Task: estimate the DFT (r2SCAN) result for tetragonal BaTiRuP2 [I-4m2].
Answer: wavelength of the dip in R(λ) 470 nm and R_min at the reflectivity dip 35 %